formula; space group; system; method; result
Ca2NiSbO6; P-1, triclinic; double counting: following, bands: r2scan, kelvin: 600, wavelength: 633; r2SCAN+DMFT at 600 K with a U on the anions; "DMFT reflectance at 633 nm 15 %; α(633 nm) from DMFT 2.5 per μm; DMFT absorption onset (α = 5 μm⁻¹) in the insulating state 0.7 eV; α_sol (200 nm insulator film, DMFT) 59 %"
Ti2VO6; P42/m; double counting: following, bands: r2scan, kelvin: 600, wavelength: 633; r2SCAN+DMFT at 600 K with no U on the anions; "DMFT reflectance at 633 nm 21 %; α(633 nm) from DMFT 3.3 per μm; DMFT absorption onset (α = 5 μm⁻¹) in the insulating state 2.8 eV; α_sol (200 nm insulator film, DMFT) 45 %"
Mn3Fe5O12; R-3; double counting: following, bands: pbesol, kelvin: 600, wavelength: 633; PBEsol+DMFT at 600 K with no U on the anions; "DMFT reflectance at 633 nm 15 %; α(633 nm) from DMFT 5.1 per μm; DMFT absorption onset (α = 5 μm⁻¹) in the insulating state 1.4 eV; DMFT-calculated solar absorptivity at a film thickness of 200 nm 61 %"
BiNi2ScO6; R3, rhombohedral; double counting: following, bands: r2scan, kelvin: 600, wavelength: 633; r2SCAN+DMFT at 600 K with no U on the anions; "DMFT reflectance at 633 nm 19 %; α(633 nm) from DMFT 4.6 per μm; DMFT absorption onset (α = 5 μm⁻¹) in the insulating state 1.3 eV; α_sol (200 nm insulator film, DMFT) 64 %"
Ti2TaNbO8; P1, triclinic; double counting: following, bands: r2scan, kelvin: 600, wavelength: 633; r2SCAN+DMFT at 600 K with no U on the anions; "DMFT reflectance at 633 nm 14 %; α(633 nm) from DMFT 6.1 per μm; DMFT absorption onset (α = 5 μm⁻¹) in the insulating state 1.1 eV; α_sol (200 nm insulator film, DMFT) 62 %"
Pb2TiVO6; P4mm, tetragonal; double counting: following, bands: r2scan, kelvin: 600, wavelength: 633; r2SCAN+DMFT at 600 K with no U on the anions; "DMFT reflectance at 633 nm 19 %; α(633 nm) from DMFT 3.5 per μm; DMFT absorption onset (α = 5 μm⁻¹) in the insulating state 3.4 eV; α_sol (200 nm insulator film, DMFT) 30 %"
orthorhombic lanthanum vanadite; -; double counting: following, bands: r2scan, kelvin: 600, wavelength: 633; r2SCAN+DMFT at 600 K with a U on the anions; "DMFT reflectance at 633 nm 10 %; α(633 nm) from DMFT 2.3 per μm; DMFT absorption onset (α = 5 μm⁻¹) in the insulating state 3.1 eV; α_sol (200 nm insulator film, DMFT) 35 %"